Simulation summary

[r2SCAN] KNi4As2 in R-3m, (0001) surface, slab: large: ΔE_H* (r2SCAN) = -0.08 eV, r²SCAN adsorption energy of CO = -0.50 eV, r2SCAN adsorption energy of H relative to that of CO = 0.42 eV
[r2SCAN] ScZrC2 in R-3m, (10-14) surface, slab: large: ΔE_H* (r2SCAN) = -1.47 eV
[r2SCAN] (0001)-oriented Ir5Pt6Cu4 surface in #164, slab: large: ΔE_H* (r2SCAN) = -0.37 eV, r²SCAN adsorption energy of OOH = 4.37 eV, r2SCAN adsorption energy of H relative to that of OOH = -4.74 eV
[r2SCAN] (110)-oriented Ta5Te4 surface in #87, slab: large (remark: relaxed again to a c axis 13% longer than its try's): ΔE_H* (r2SCAN) = -0.16 eV, ΔE_N* (r2SCAN) = 0.00 eV, E_ads(H) − E_ads(N) (r2SCAN) = -0.15 eV
[r2SCAN] (021)-oriented ThSiO surface in #63: ΔE_H* (r2SCAN) = -0.29 eV
[r2SCAN] (221)-oriented Ni4CuGa3 surface in #65, slab: large: ΔE_H* (r2SCAN) = -0.67 eV, ΔE_Cl* (r2SCAN) = -1.22 eV, E_ads(H) − E_ads(Cl) (r2SCAN) = 0.55 eV
[r2SCAN] (001)-oriented ThGa surface in #141, slab: large: ΔE_H* (r2SCAN) = -0.51 eV, ΔE_N* (r2SCAN) = -1.66 eV, E_ads(H) − E_ads(N) (r2SCAN) = 1.15 eV
[r2SCAN] (001)-oriented BiZr8Te15 surface in #6, slab: large: ΔE_H* (r2SCAN) = -0.16 eV, ΔE_N* (r2SCAN) = -1.38 eV, E_ads(H) − E_ads(N) (r2SCAN) = 1.22 eV
[r2SCAN] (010)-oriented Li7Ta11N16 surface in #10, slab: large: ΔE_H* (r2SCAN) = -1.39 eV
[r2SCAN] TaRh6In5 in Cmmm, (010) surface: ΔE_H* (r2SCAN) = -0.35 eV, ΔE_S* (r2SCAN) = -0.88 eV, E_ads(H) − E_ads(S) (r2SCAN) = 0.53 eV
[r2SCAN] (001)-oriented Ta7Si5As6Se surface in #115, slab: large: ΔE_H* (r2SCAN) = -0.09 eV, r²SCAN adsorption energy of CO = -0.70 eV, r2SCAN adsorption energy of H relative to that of CO = 0.61 eV
[r2SCAN] (100)-oriented Ni7CuGe4 surface in #6, slab: large: ΔE_H* (r2SCAN) = -0.17 eV
[r2SCAN] (001)-oriented Ho21Ga40Sb2 surface in #2: ΔE_H* (r2SCAN) = -0.37 eV
[r2SCAN] Ta6Au3N2 in C2/m, (001) surface: ΔE_H* (r2SCAN) = -0.06 eV
[r2SCAN] (110)-oriented Ti4Ni5Sb5 surface in #82, slab: large: ΔE_H* (r2SCAN) = -0.91 eV, ΔE_N* (r2SCAN) = -1.93 eV, E_ads(H) − E_ads(N) (r2SCAN) = 1.03 eV
[r2SCAN] (110)-oriented CoMnN2 surface in #122, slab: large: ΔE_H* (r2SCAN) = -0.91 eV, ΔE_S* (r2SCAN) = -0.80 eV, E_ads(H) − E_ads(S) (r2SCAN) = -0.11 eV